DFT results

According to r2SCAN meta-GGA, Mg4In7Bi (C2/m, No. 12) has an electronic density of states at the Fermi level N(E_F) of 0.37 per eV per atom.
At the r2SCAN+U level, SrMn3(P2O7)2 (P2_1/c, No. 14) shows an elastic stiffness C46 of -3.3 GPa.
At the r2SCAN meta-GGA level, SrPdCuSn2 (I-4m2, No. 119) shows a zz component of the Sr electric-field-gradient tensor in its principal axis system of -0.72 ×10²¹ V/m², an EFG asymmetry parameter η at the Sr site of 0.00, a magnitude of C_Q(Sr) of 5.32 MHz, a highest nuclear quadrupole resonance frequency of strontium of 0.887 MHz, a zz component of the Pd electric-field-gradient tensor in its principal axis system of 1.02 ×10²¹ V/m² and an EFG asymmetry parameter η at the Pd site of 0.00.
At the r2SCAN + spin-orbit coupling level, C6H14N8O10S (C2/c, No. 15) shows a valence-band spin splitting of 0.00 meV, a k-linear spin-splitting coefficient of the valence band of 0.00 eV Å, a CB spin splitting of 0.00 meV and a SOC-induced spin-splitting parameter α (conduction band) of 0.00 eV Å.
According to r2SCAN meta-GGA, thiospinel copper cobalt sulfide has a reflectance at 450 nm of 42 %, a reflectance at 550 nm of 47 %, a reflectance at 633 nm of 45 % and a reflectance at 650 nm of 44 %.
At the r2SCAN meta-GGA level, Sr2Pd6CuSi (C2/m, No. 12) shows a plasma frequency ω_p of 3.69 eV, an RMS Fermi velocity of 5.72 ×10⁵ m/s, a figure of merit ρ_0λ of 21.3 ×10⁻¹⁶ Ω m², a smallest intraband plasma frequency of 3.40 eV, a largest principal value of ω_p of 3.94 eV and a ρ_0λ along the best axis of 18.6 ×10⁻¹⁶ Ω m².
At the r2SCAN+rVV10 level, Cs2VS3 (Cmcm, No. 63) shows an average Cs Bader charge of 0.80 e, an average V Bader charge of 1.59 e and an average S Bader charge of -1.07 e.
At the r2SCAN meta-GGA level, NbW2MoB4 (Amm2) shows a zz component of the Nb electric-field-gradient tensor in its principal axis system of 0.91 ×10²¹ V/m², an EFG asymmetry parameter η at the Nb site of 0.44, a magnitude of C_Q(Nb) of 7.00 MHz, a highest nuclear quadrupole resonance frequency of niobium of 1.15 MHz, a zz component of the W electric-field-gradient tensor in its principal axis system of 4.93 ×10²¹ V/m² and an EFG asymmetry parameter η at the W site of 0.75.
At the r2SCAN meta-GGA level, Ca3NF3 (Pm-3m, No. 221) shows an electron effective mass of 0.52 m_e.
According to HSE06 + spin-orbit coupling, HgCdTeSe (R3m, No. 160) has an electron effective mass along the lightest direction of 0.036 m_e, a largest eigenvalue of the electron effective-mass tensor of 0.068 m_e, an electron density-of-states effective mass of 0.036 m_e, an effective density of states at the conduction band edge at 300 K of 1.7e+17 cm^-3, an effective mass (holes) of 0.16 m_e and a m_h* in the lightest direction of 0.11 m_e.
At the r2SCAN+rVV10 level, CuIrTe4 (C2/m, No. 12) shows a cell volume per atom of 24 Å3/atom.
At the r2SCAN + spin-orbit coupling level, C12H7Cl4NO2S (P-1, No. 2) shows a valence-band spin splitting of 0.00 meV, a k-linear spin-splitting coefficient of the valence band of 0.00 eV Å, a CB spin splitting of 0.00 meV and a SOC-induced spin-splitting parameter α (conduction band) of 0.00 eV Å.